DFT results

## free-standing ZrO$_2$ slab (parent phase: tetragonal P42/nmc, orientation: (100), cation layers: 8), indexed on a 3.6 × 3.6 × 5.2 Å cell, with 3 × (O added as a peroxide) on each face per 37 Å² cell
r²SCAN+rVV10 results
remark: not checked against measurements; it may have no barrier to the lower form; only metastable
E$_{surf}$ (mean of both faces, relative to the crystal and free O2 at 0 K): 2.33 J/m2
formation energy relative to monoclinic P21/c bulk and gas-phase O$_2$ at 0 K: 739.5 meV per cation
ΔE above the lowest-energy configuration found for the same film: 35 meV per cation
abs(E$_{vac}$(top face) − E$_{vac}$(bottom face)): 0.00 eV

## unsupported (110) nanosheet comprising 8 cationic layers of m-HfO$_2$ (P21/c), with 3 × (O added as a peroxide) on each face per 38 Å² cell
one-shot HSE06 on r²SCAN+rVV10 orbitals and geometries results
remark: not checked against measurements
E$_{surf}$ (mean of both faces, relative to the crystal and free O2 at 0 K): 2.42 J/m2
formation energy relative to monoclinic P21/c bulk and gas-phase O$_2$ at 0 K: 714.4 meV per cation
ΔE per O added as peroxide (from bare film + O$_2$, ΔE < 0 favourable): 0.711 eV
ΔIP vs. bare film (bulk VBM reference, mean of both surfaces): 1.79 eV

## substrate-free Hf$_{0.5}$Zr$_{0.5}$O$_2$ film with a thickness of 16 cation layers, cut parallel to the (110) plane of the polar Pca21 crystal, polar axis c, Hf and Zr in alternate planes, bare
one-shot HSE06 on r²SCAN+rVV10 orbitals and geometries results
remark: not checked against measurements
E$_{surf}$ (mean of both faces): 1.59 J/m2
relative energy ΔE referenced to monoclinic P21/c bulk: 295.7 meV per cation
E$_{rel}$ of the parent crystal (reference: bulk monoclinic P21/c): 66.7 meV per cation

## a free-standing (101) film of 4 cation layers cut from anatase (I41/amd) TiO2, bare
PBEsol on r²SCAN+rVV10 geometries results
remark: not checked against measurements
E$_{surf}$ (mean of both faces): 0.58 J/m2
abs(E$_{vac}$(top face) − E$_{vac}$(bottom face)): 0.00 eV